Within r²SCAN, MgMoB4 in No. 71 is found to have a ħω_p of 3.89 eV, an rms Fermi velocity ⟨v_F²⟩^(1/2) of 4.88 ×10⁵ m/s, a ρ_0λ product of 17.8 ×10⁻¹⁶ Ω m², a ħω_p,min of 2.67 eV, a maximum plasma frequency of 4.39 eV and a resistivity–mean free path product along the best axis of 14.4 ×10⁻¹⁶ Ω m².

Within r²SCAN+rVV10, Sr2GaBr in No. 11 is found to have a ħω_p of 0.48 eV, an rms Fermi velocity ⟨v_F²⟩^(1/2) of 1.59 ×10⁵ m/s, a ρ_0λ product of 381 ×10⁻¹⁶ Ω m², a ħω_p,min of 0.38 eV, a maximum plasma frequency of 0.55 eV and a resistivity–mean free path product along the best axis of 321 ×10⁻¹⁶ Ω m².

Within r²SCAN+rVV10, Ba2PdCu in No. 160 is found to have a ħω_p of 3.43 eV, an rms Fermi velocity ⟨v_F²⟩^(1/2) of 4.07 ×10⁵ m/s, a ρ_0λ product of 18.5 ×10⁻¹⁶ Ω m², a ħω_p,min of 3.12 eV, a maximum plasma frequency of 3.57 eV and a resistivity–mean free path product along the best axis of 17.3 ×10⁻¹⁶ Ω m².

Within r²SCAN, TaNb2Se4 in No. 12 is found to have a ħω_p of 2.19 eV, an rms Fermi velocity ⟨v_F²⟩^(1/2) of 3.50 ×10⁵ m/s, a ρ_0λ product of 37.0 ×10⁻¹⁶ Ω m², a ħω_p,min of 1.39 eV, a maximum plasma frequency of 2.80 eV and a resistivity–mean free path product along the best axis of 23.0 ×10⁻¹⁶ Ω m².

Within r²SCAN, UPuN2 in No. 166 is found to have a ħω_p of 2.29 eV, an rms Fermi velocity ⟨v_F²⟩^(1/2) of 1.67 ×10⁵ m/s, a ρ_0λ product of 18.6 ×10⁻¹⁶ Ω m², a ħω_p,min of 2.13 eV, a maximum plasma frequency of 2.58 eV and a resistivity–mean free path product along the best axis of 17.4 ×10⁻¹⁶ Ω m².

Mg16InAl12 in No. 217 was studied in r²SCAN, where its ħω_p equals 4.34 eV, its rms Fermi velocity ⟨v_F²⟩^(1/2) equals 6.98 ×10⁵ m/s and its ρ_0λ product equals 20.2 ×10⁻¹⁶ Ω m².

Within r²SCAN, Ta2ZnGa2Al3 in No. 115 is found to have a ħω_p of 3.38 eV, an rms Fermi velocity ⟨v_F²⟩^(1/2) of 5.40 ×10⁵ m/s, a ρ_0λ product of 23.8 ×10⁻¹⁶ Ω m², a ħω_p,min of 3.24 eV, a maximum plasma frequency of 3.65 eV and a resistivity–mean free path product along the best axis of 20.6 ×10⁻¹⁶ Ω m².

Ca3Pt6SiB2 in No. 166 was studied in r²SCAN, where its ħω_p equals 4.22 eV, its rms Fermi velocity ⟨v_F²⟩^(1/2) equals 5.96 ×10⁵ m/s, its ρ_0λ product equals 17.2 ×10⁻¹⁶ Ω m², its ħω_p,min equals 3.73 eV, its maximum plasma frequency equals 5.06 eV and its resistivity–mean free path product along the best axis equals 11.8 ×10⁻¹⁶ Ω m².

Within r²SCAN, MgNiPt4Ga2 in No. 123 is found to have a ħω_p of 3.10 eV, an rms Fermi velocity ⟨v_F²⟩^(1/2) of 5.02 ×10⁵ m/s, a ρ_0λ product of 30.1 ×10⁻¹⁶ Ω m², a ħω_p,min of 2.66 eV, a maximum plasma frequency of 3.84 eV and a resistivity–mean free path product along the best axis of 22.4 ×10⁻¹⁶ Ω m².

La4Cu3Ag in Pmm2 was studied in r²SCAN, where its ħω_p equals 3.17 eV, its rms Fermi velocity ⟨v_F²⟩^(1/2) equals 3.57 ×10⁵ m/s, its ρ_0λ product equals 19.0 ×10⁻¹⁶ Ω m², its ħω_p,min equals 2.57 eV, its maximum plasma frequency equals 3.53 eV and its resistivity–mean free path product along the best axis equals 16.1 ×10⁻¹⁶ Ω m².

Within r²SCAN, ScPd6Cu in No. 123 is found to have a ħω_p of 4.50 eV, an rms Fermi velocity ⟨v_F²⟩^(1/2) of 3.69 ×10⁵ m/s, a ρ_0λ product of 10.9 ×10⁻¹⁶ Ω m², a ħω_p,min of 4.10 eV, a maximum plasma frequency of 4.69 eV and a resistivity–mean free path product along the best axis of 10.4 ×10⁻¹⁶ Ω m².

InGa2Al2 in No. 12 was studied in r²SCAN, where its ħω_p equals 6.35 eV, its rms Fermi velocity ⟨v_F²⟩^(1/2) equals 9.72 ×10⁵ m/s, its ρ_0λ product equals 12.8 ×10⁻¹⁶ Ω m², its ħω_p,min equals 5.12 eV, its maximum plasma frequency equals 7.85 eV and its resistivity–mean free path product along the best axis equals 9.47 ×10⁻¹⁶ Ω m².

Within r²SCAN, Pd4Au3Sn2 in No. 12 is found to have a ħω_p of 5.96 eV, an rms Fermi velocity ⟨v_F²⟩^(1/2) of 8.86 ×10⁵ m/s, a ρ_0λ product of 12.9 ×10⁻¹⁶ Ω m², a ħω_p,min of 4.62 eV, a maximum plasma frequency of 7.10 eV and a resistivity–mean free path product along the best axis of 9.50 ×10⁻¹⁶ Ω m².

Within r²SCAN, LaFeSiN in No. 129 is found to have a ħω_p of 2.90 eV, an rms Fermi velocity ⟨v_F²⟩^(1/2) of 4.37 ×10⁵ m/s, a ρ_0λ product of 28.0 ×10⁻¹⁶ Ω m², a ħω_p,min of 2.48 eV, a maximum plasma frequency of 3.09 eV and a resistivity–mean free path product along the best axis of 24.9 ×10⁻¹⁶ Ω m².

La4In5 in No. 193 was studied in r²SCAN, where its ħω_p equals 2.37 eV, its rms Fermi velocity ⟨v_F²⟩^(1/2) equals 2.88 ×10⁵ m/s, its ρ_0λ product equals 28.3 ×10⁻¹⁶ Ω m², its ħω_p,min equals 2.06 eV, its maximum plasma frequency equals 2.88 eV and its resistivity–mean free path product along the best axis equals 20.5 ×10⁻¹⁶ Ω m².

Co2PdSn4 in No. 166 was studied in r²SCAN, where its ħω_p equals 4.20 eV, its rms Fermi velocity ⟨v_F²⟩^(1/2) equals 4.84 ×10⁵ m/s, its ρ_0λ product equals 14.3 ×10⁻¹⁶ Ω m², its ħω_p,min equals 2.85 eV, its maximum plasma frequency equals 4.74 eV and its resistivity–mean free path product along the best axis equals 11.4 ×10⁻¹⁶ Ω m².

Ti2TaC2 in No. 15 was studied in r²SCAN, where its ħω_p equals 3.98 eV, its rms Fermi velocity ⟨v_F²⟩^(1/2) equals 4.36 ×10⁵ m/s, its ρ_0λ product equals 14.1 ×10⁻¹⁶ Ω m², its ħω_p,min equals 3.19 eV, its maximum plasma frequency equals 4.64 eV and its resistivity–mean free path product along the best axis equals 10.9 ×10⁻¹⁶ Ω m².

Within r²SCAN, Nb6PdSn in Cmmm is found to have a ħω_p of 3.91 eV, an rms Fermi velocity ⟨v_F²⟩^(1/2) of 3.38 ×10⁵ m/s, a ρ_0λ product of 11.9 ×10⁻¹⁶ Ω m², a ħω_p,min of 3.16 eV, a maximum plasma frequency of 4.59 eV and a resistivity–mean free path product along the best axis of 8.76 ×10⁻¹⁶ Ω m².

Within r²SCAN+rVV10, Ca4Sb3 in I-43d is found to have a ħω_p of 1.94 eV, an rms Fermi velocity ⟨v_F²⟩^(1/2) of 2.35 ×10⁵ m/s and a ρ_0λ product of 35.0 ×10⁻¹⁶ Ω m².

PtInS in No. 31 was studied in r²SCAN, where its ħω_p equals 2.11 eV, its rms Fermi velocity ⟨v_F²⟩^(1/2) equals 3.73 ×10⁵ m/s, its ρ_0λ product equals 43.0 ×10⁻¹⁶ Ω m², its ħω_p,min equals 1.72 eV, its maximum plasma frequency equals 2.59 eV and its resistivity–mean free path product along the best axis equals 30.0 ×10⁻¹⁶ Ω m².

EuPdCd in No. 62 was studied in r²SCAN, where its ħω_p equals 3.61 eV, its rms Fermi velocity ⟨v_F²⟩^(1/2) equals 4.47 ×10⁵ m/s, its ρ_0λ product equals 18.9 ×10⁻¹⁶ Ω m², its ħω_p,min equals 3.29 eV, its maximum plasma frequency equals 3.98 eV and its resistivity–mean free path product along the best axis equals 15.6 ×10⁻¹⁶ Ω m².

Within r²SCAN, BaMg5Ga3 in Cmcm is found to have a ħω_p of 3.28 eV, an rms Fermi velocity ⟨v_F²⟩^(1/2) of 5.08 ×10⁵ m/s, a ρ_0λ product of 25.0 ×10⁻¹⁶ Ω m², a ħω_p,min of 2.64 eV, a maximum plasma frequency of 4.29 eV and a resistivity–mean free path product along the best axis of 15.8 ×10⁻¹⁶ Ω m².

CaAgAu2Zn4 in No. 166 was studied in r²SCAN, where its ħω_p equals 6.16 eV, its rms Fermi velocity ⟨v_F²⟩^(1/2) equals 9.36 ×10⁵ m/s, its ρ_0λ product equals 12.8 ×10⁻¹⁶ Ω m², its ħω_p,min equals 4.14 eV, its maximum plasma frequency equals 6.95 eV and its resistivity–mean free path product along the best axis equals 10.5 ×10⁻¹⁶ Ω m².

Within r²SCAN, Sr2Mg4Ge3Si in No. 115 is found to have a ħω_p of 4.43 eV, an rms Fermi velocity ⟨v_F²⟩^(1/2) of 8.98 ×10⁵ m/s, a ρ_0λ product of 26.5 ×10⁻¹⁶ Ω m², a ħω_p,min of 0.67 eV, a maximum plasma frequency of 5.41 eV and a resistivity–mean free path product along the best axis of 18.0 ×10⁻¹⁶ Ω m².